Computed values

Formula	Space group	Theory	Remark	Mixing energy relative to Zr4Zn2In5 and Hf4Zn2In5 in the P2/m structure [meV atom⁻¹]
HfZr3Zn2In5	Pm	rVV10	doubtful: it includes the strain energy of another functional's geometry	-2.372